Q: What does r²SCAN+rVV10 give for a Pca2_1 ZrO$_{2}$ (110) slab in vacuum (8 cation layers) (polar axis c, in-plane lattice relaxed, with areas as cut, bare) (remark: not checked against measurements)?
A: The bulk-normalized polar displacement at the slab center (component along the bulk polarization) is 94 %, the absolute in-plane polar displacement of the cations with respect to the anions at mid-film is 0.273 Å and the out-of-plane polar displacement of cations relative to anions at the film centre (magnitude) is 0.000 Å.

Q: What does r²SCAN+rVV10 give for a free-standing (110) film of 7 cation layers cut from polar orthorhombic (Pca21) HfO2 (polar axis c, bare) (remark: not checked against measurements)?
A: The bulk-normalized polar displacement at the slab center (component along the bulk polarization) is 100 %, the absolute in-plane polar displacement of the cations with respect to the anions at mid-film is 0.287 Å and the out-of-plane polar displacement of cations relative to anions at the film centre (magnitude) is 0.003 Å.

Q: What does r²SCAN+rVV10 give for a Pca2_1 Hf$_{0.5}$Zr$_{0.5}$O$_{2}$ (010) slab in vacuum (12 cation layers) (polar axis c, Hf and Zr in alternate planes, bare) (remark: not checked against measurements)?
A: The bulk-normalized polar displacement at the slab center (component along the bulk polarization) is 101 %, the absolute in-plane polar displacement of the cations with respect to the anions at mid-film is 0.291 Å and the out-of-plane polar displacement of cations relative to anions at the film centre (magnitude) is 0.000 Å.